At the AM05 level, Hg substituting for Ga (site 2 of 2) in VGa3 (space group I4/mmm) (1 in 27) (remark: doubtful: it includes the strain energy of another functional's geometry) shows a substitution energy of 0.11 eV.
At the DFT-PBEsol level, a substitutional Mg impurity at the Zn site (site 3 of 3) in Sc4AuZn3 (space group P4/mmm) (1 in 12) shows a substitution energy of 0.82 eV.
According to MACE-MPA-0 (machine-learned potential), a substitutional H impurity at the O site (site 3 of 4) in mullite-type Bi2Al4O9 (1 in 18) has a substitution energy of 5.03 eV.
At the DFT-PBEsol level, a substitutional Si impurity at the P site (site 3 of 3) in Al4NP3 (space group R3m) (1 in 12) shows a substitution energy of 2.39 eV.